Simulation summary

crystal, space group, case, functional, remark, result
Sr3Ni7N4, "Immm, orthorhombic", -, "PBEsol, from the Fermi surface", -, average plasma frequency 2.16 eV
BaPdGa6, P4/mmm, -, isotropic Eliashberg theory in PBEsol, -, Tc (isotropic Migdal–Eliashberg) 0.5 K
Tm3Cu4Si4, "Immm, orthorhombic", -, "r2SCAN, with independent particles", -, Im(ñ) of the film at 193 nm 2.11; real part of the film's complex refractive index at 193 nm 1.56
ThRe2Al10, "Cmcm, orthorhombic", -, r2SCAN meta-GGA, -, rms Fermi velocity 2.50 10⁵ m/s; intraband plasma frequency for a-axis polarisation 2.11 eV; ωp (E ∥ b) 2.09 eV; plasma frequency ωp along c 2.50 eV
Ca2RuIrO6, "C2/m, monoclinic", -, r2SCAN meta-GGA, -, TDDFT absorption depth at 30.4 nm 11.7 nm; TDDFT absorption depth at 58.4 nm 7.5 nm; reflectivity at 30.4 nm (TDDFT) 3.82 %; reflectivity at 58.4 nm (TDDFT) 8.6 %
BZT (Ba3ZnTa2O9), -, -, r2SCAN+rVV10, -, total magnetic moment per atom 0.00 Bohr magnetons per atom
CrTi2O5, P-1, temperature: 600, Boltzmann equation in the hybrid HSE06, without scattering by spins, "direction-averaged lattice thermal conductivity κ_lat at 600 K from the HSE06 phonon BTE 6.70 W/mK; HSE06 Boltzmann-transport lattice thermal conductivity κl along the poorest-conducting direction at 600 K 6.10 W/mK; lattice thermal conductivity anisotropy ratio κ_max/κ_min at 600 K (BTE, HSE06) 1.22"
ordered CdSn0.5Ge0.5P2, "I-4, tetragonal", -, "r2SCAN, averaged at 300 K, over all directions", -, average effective mass of holes 0.42 m0
BaHg2Tl, Pnma, no spin, r2SCAN meta-GGA, -, calculated electronic band gap 0.00 eV
OsPS, P21/c, -, r2SCAN meta-GGA, -, "λ (r2SCAN, 0.05 holes/atom) 0.428; logarithmic average frequency of the Eliashberg function α²F(ω) from r2SCAN with 0.05 doped holes per atom 26.2 meV; anisotropic Tc at a doping of 0.05 holes per atom (r2SCAN) 1.9 K; superconducting Tc at 0.05 holes/atom (r2SCAN) 1.6 K"
YNi3ZnAl, "P2/m, monoclinic", -, r2SCAN meta-GGA, -, "width of the spectral range with hyperbolic behavior 0.00 eV; chroma 7; L* colour parameter 81; CIELAB a* -2; b* color value (+ yellow, − blue) 7; plasma energy (minimum over polarisation directions) 4.42 eV"
2H delafossite AgCoO2, -, -, r2SCAN meta-GGA, -, largest principal value of the r2SCAN BTE lattice thermal conductivity tensor at 300 K 93.09 W/mK
MgZr3, "Pm-3n, cubic", (111) surface, r2SCAN meta-GGA, -, surface energy per unit area 1.59 J/m2
Zn3BeTe4, "P-43m, cubic", -, r2SCAN+rVV10, -, calculated electronic band gap 2.29 eV
HfWSi, Pnma, (210) surface, r2SCAN meta-GGA, -, E_vac − EF 4.49 eV
PbS2, "Fd-3m, cubic", -, Boltzmann equation in r2SCAN, -, "coherence fraction κC/(κP + κC) at 300 K from r2SCAN BTE calculations 10.48 %; κph anisotropy ratio (max/min, 300 K, r2SCAN-BTE) 1.00; lowest directional κL at 300 K (r2SCAN, phonon BTE) 2.93 W/mK; mean relative phonon linewidth at 300 K (BTE, r2SCAN) 4.02 %; lattice thermal conductivity (κxx + κyy + κzz)/3 at 300 K in r2SCAN 2.93 W/mK"
CoTi2Se4, "C2/m, monoclinic", "j: 0.57, double counting: fixed, bands: r2scan, kelvin: 600, wavelength: 5000", "r2SCAN+DMFT at 600 K with J = 0.57 eV, no U on the anions and a fixed double counting, paramagnetic, from the conductivity under 0.5 eV", -, "ħω_p (DMFT, σ(ω) integrated from 0 to 0.5 eV) 2.66 eV"
MnGeO4, "I4_1md, tetragonal", -, r2SCAN+U, -, calculated electronic band gap 1.38 eV
calcium-ferrite-type NaFeSnO4, -, -, r2SCAN+U, -, shear modulus of elasticity 69 GPa; Young's modulus 176 GPa
DyNbO4, "I4_1/amd, tetragonal", -, r2SCAN meta-GGA, -, shear modulus of elasticity 46 GPa; Young's modulus 124 GPa
CoPd2, Immm, -, r2SCAN meta-GGA, -, calculated electronic band gap 0.00 eV
CaMg2As2, "P-3m1, trigonal", -, "r2SCAN with the gap of HSE06, with independent particles", -, n_max at 1310 nm 2.90
V5C2, "C2/m, monoclinic", (15-2) surface, r2SCAN meta-GGA, -, E_vac − EF 4.05 eV
SrCuScTe3, "Cmcm, orthorhombic", -, r2SCAN meta-GGA, -, mean atomic volume 28.1 A^3/atom